Calculated properties

## ScF3(100) at its fivefold site, ligand transfer F* + SiCl2(CH3)2 → Cl* + SiFCl(CH3)2, which hands Cl to a top Sc atom (originally bonded to 5 F), 1.62 nm² cell
r2SCAN+rVV10 results
Bader charge of the reacting Sc at the TS: 2.25 e
Bader charge of the reacting F at the TS: -0.80 e
Bader charge of the reacting Si at the TS: 2.89 e
Bader charge of the reacting Cl at the TS: -0.70 e